trigonal erbium oxyselenide (Er₂O₂Se) in P-3m1, No. 164, hole transport
functional: DFT-HSE06
thermopower at 900 K for a doping level of 1e+18 cm⁻³: 696 μV K⁻¹
thermopower at 900 K for a doping level of 1e+19 cm⁻³: 498 μV K⁻¹
thermopower at 900 K for a doping level of 1e+20 cm⁻³: 300 μV K⁻¹
thermopower at 900 K for a doping level of 1e+21 cm⁻³: 114 μV K⁻¹

tetragonal ordered GaSb₀.₅P₀.₅ in P-4m2, No. 115, mobile electrons
functional: HSE06 + spin-orbit coupling
thermopower at 900 K for a doping level of 1e+18 cm⁻³: -461 μV K⁻¹
thermopower at 900 K for a doping level of 1e+19 cm⁻³: -316 μV K⁻¹
thermopower at 900 K for a doping level of 1e+20 cm⁻³: -163 μV K⁻¹

rutile stannic oxide in P4₂/mnm, No. 136, mobile electrons
functional: HSE06 + spin-orbit coupling
thermopower at 900 K for a doping level of 1e+18 cm⁻³: -449 μV K⁻¹
thermopower at 900 K for a doping level of 1e+19 cm⁻³: -255 μV K⁻¹
thermopower at 900 K for a doping level of 1e+20 cm⁻³: -95 μV K⁻¹

monoclinic HgAg₂SiTe₂Se₂ in C2, No. 5, hole transport
functional: r2SCAN + spin-orbit coupling
remark: The undoped crystal's own electrons and holes change the coefficient by 10 μV/K or more up to 10¹⁸ per cm³ at 600 K and up to 10¹⁹ at 900 K, and the second set's often at heavier doping and lower temperature too. Those values, of which some even have their sign reversed, hang on the gap, and on giving electrons and holes the same relaxation time. r2SCAN usually makes a gap too narrow. HSE06 gives these bands a gap of 0.88 eV
thermopower at 900 K for a doping level of 1e+18 cm⁻³: -150 μV K⁻¹
thermopower at 900 K for a doping level of 1e+19 cm⁻³: 343 μV K⁻¹
thermopower at 900 K for a doping level of 1e+20 cm⁻³: 316 μV K⁻¹
thermopower at 900 K for a doping level of 1e+21 cm⁻³: 143 μV K⁻¹

tetragonal PdCoP in P4/nmm, No. 129, mobile electrons
functional: HSE06 + spin-orbit coupling
thermopower at 900 K for a doping level of 1e+18 cm⁻³: -18 μV K⁻¹
thermopower at 900 K for a doping level of 1e+19 cm⁻³: -18 μV K⁻¹
thermopower at 900 K for a doping level of 1e+20 cm⁻³: -19 μV K⁻¹
thermopower at 900 K for a doping level of 1e+21 cm⁻³: -31 μV K⁻¹

monoclinic Sb₃O₄Cl in P2/c, No. 13, mobile electrons
functional: r2SCAN + spin-orbit coupling
thermopower at 900 K for a doping level of 1e+18 cm⁻³: -735 μV K⁻¹
thermopower at 900 K for a doping level of 1e+19 cm⁻³: -537 μV K⁻¹
thermopower at 900 K for a doping level of 1e+20 cm⁻³: -341 μV K⁻¹
thermopower at 900 K for a doping level of 1e+21 cm⁻³: -159 μV K⁻¹

tetragonal CdCuAgGeSe₄ in I-4, No. 82, hole transport
functional: r2SCAN + spin-orbit coupling
remark: The undoped crystal's own electrons and holes change the coefficient by 10 μV/K or more up to 10¹⁸ per cm³ at 300 K, up to 10¹⁹ at 600 K and up to 10²⁰ at 900 K, and the second set's often at heavier doping and lower temperature too. Those values, of which some even have their sign reversed, hang on the gap, and on giving electrons and holes the same relaxation time. r2SCAN usually makes a gap too narrow. HSE06 gives these bands a gap of 0.76 eV
thermopower at 900 K for a doping level of 1e+18 cm⁻³: -75 μV K⁻¹
thermopower at 900 K for a doping level of 1e+19 cm⁻³: -5 μV K⁻¹
thermopower at 900 K for a doping level of 1e+20 cm⁻³: 280 μV K⁻¹
thermopower at 900 K for a doping level of 1e+21 cm⁻³: 161 μV K⁻¹

tetragonal GaInZnSe₄ in I-4, No. 82, mobile electrons
functional: r2SCAN + spin-orbit coupling
thermopower at 900 K for a doping level of 1e+18 cm⁻³: -406 μV K⁻¹
thermopower at 900 K for a doping level of 1e+19 cm⁻³: -218 μV K⁻¹
thermopower at 900 K for a doping level of 1e+20 cm⁻³: -85 μV K⁻¹